Computed values

HSE12s predicts that tetragonal carbon bisulfide (P4_2/mnm) (remark: doubtful) has a hole effective mass (harmonic mean over directions) of 1.145 mₑ.